Simulation summary

Q: What does r2SCAN-D4/SMD//B3LYP-D4 give for the wet-etch reaction in which aqueous OH⁻ cleaves the Si-N bond of SiH₃-NHSiH₃ (a molecular model of polysilazane or H-rich nitride) (1 M etchant, 3 more waters treated explicitly, associative channel, distinct from the lowest-lying path found) (remark: this method missed its lab check; the vibrations don't confirm a saddle; ωB97M-V's Si-N barriers are far below those from measured etch rates)?
A: The Gibbs free energy of activation ΔG‡ at 25 °C for the greatest climb from the reactants or any previously reached minimum is 41.7 kJ mol⁻¹.

Task: estimate the PBE0-D3(BJ)/SMD//B3LYP-D4 result for the aqueous cleavage of the Ti-N bond of Ti(OOH)(OH)2-NHTi(OH)3 (a cluster model of titanium nitride in peroxide) by OH⁻ (3 further explicit waters, etchant at 1 mol/L, hydrolysis) (remark: this method missed its lab check; the metal has fewer neighbors than in many solids, so may react far more easily than its film; the metal may hold too few waters; ωB97M-V's barriers on metals are below measured ones; forms with a further bridge, which can be much lower, were left out).
Answer: Gibbs free energy of activation ΔG‡ at 25 °C for the greatest climb from the reactants or any previously reached minimum 8.2 kJ mol⁻¹ and decadic logarithm of the Eyring–Polanyi rate per bond in s⁻¹ at 25 °C with etchant at 1 mol dm⁻³ 11.4

Q: What does ωB97M-V/C-PCM//B3LYP-D4 give for the Si–C bond-breaking reaction of Si(CH₂SiH₃)₂(OH)-CH₂SiH₃ (a cluster modeling SiC or SiCO) with F⁻ in water (microsolvated by 3 extra waters, 1 mol/L etchant, direct reaction without forming an adduct, not the most favorable path found) (remark: this method missed its lab check)?
A: The Gibbs free energy of activation ΔG‡ at 25 °C for the greatest climb from the reactants or any previously reached minimum is 143.5 kJ mol⁻¹.

Q: What does r2SCAN-D4/SMD//B3LYP-D4 give for Zr–O bond cleavage in ZrF₃-OZr(OH)₃ (a cluster model of ZrO₂) by HF in aqueous solution (microsolvated by 3 additional H2O, etchant at 1 M, associative route (new group binds the metal first), not the lowest identified) (remark: this method missed its lab check; the metal has fewer neighbors than in many solids, so may react far more easily than its film; the metal may hold too few waters; ωB97M-V's barriers on metals are below measured ones; forms with a further bridge, which can be much lower, were left out)?
A: The Gibbs free energy of activation ΔG‡ at 25 °C for the greatest climb from the reactants or any previously reached minimum is 53.2 kJ mol⁻¹.

Task: estimate the PBE0-D3(BJ)/SMD//B3LYP-D4 result for the aqueous cleavage of the Si-Sb bond of SiH2(OH)-SbH2 (a cluster model of antimony-doped silicon) by HF2⁻ (3 added explicit waters, c(etchant) = 1 mol/L, along the associative path) (remark: this method missed its lab check; the vibrations don't confirm a saddle).
Answer: Gibbs free energy of activation ΔG‡ at 25 °C for the greatest climb from the reactants or any previously reached minimum 50.3 kJ mol⁻¹ and decadic logarithm of the Eyring–Polanyi rate per bond in s⁻¹ at 25 °C with etchant at 1 mol dm⁻³ 4.0

Q: What does r2SCAN-D4/SMD//B3LYP-D4 give for the aqueous cleavage of the Si-O bond of Si(OSiH3)2(CH3)-OSiH3 (a cluster model of a low-k organosilicate) by water (helped by F⁻) (3 added explicit waters, c(etchant) = 1 mol/L, along the associative path) (remark: this method missed its lab check)?
A: The Gibbs free energy of activation ΔG‡ at 25 °C for the greatest climb from the reactants or any previously reached minimum is 100.8 kJ mol⁻¹ and the decadic logarithm of the Eyring–Polanyi rate per bond in s⁻¹ at 25 °C with etchant at 1 mol dm⁻³ is -4.9.

Q: What does ωB97M-V/SMD//B3LYP-D4 give for the aqueous cleavage of the Si-N bond of Si(SiH3)(NH2)2-NHSiH3 (a cluster model of silicon-rich nitride) by acid hydrolysis with H3O⁺ (3 further explicit waters, etchant at 1 mol/L, associative path) (remark: this method missed its lab check; probably overstates the barrier, as another protonated group would leave first; ωB97M-V's Si-N barriers are far below those from measured etch rates)?
A: The ΔG‡(25 °C, largest rise from reactants or any earlier minimum, incl. off-path) is 65.7 kJ mol⁻¹ and the decadic logarithm of the Eyring–Polanyi rate per bond in s⁻¹ at 25 °C with etchant at 1 mol dm⁻³ is 1.3.

Q: What does ωB97M-V/SMD//B3LYP-D4 give for the aqueous cleavage of the Ge-Ge bond of Ge(GeH3)(OH)2-GeH3 (a cluster model of germanium) by water (helped by H3PO4) (3 further explicit waters, etchant at 1 mol/L, an alternative to the lowest path found, direct path with no adduct) (remark: this method missed its lab check; ωB97M-V's barriers for Ge and SiGe are far above those from measured etch rates)?
A: The Gibbs free energy of activation ΔG‡ at 25 °C for the greatest climb from the reactants or any previously reached minimum is 146.8 kJ mol⁻¹.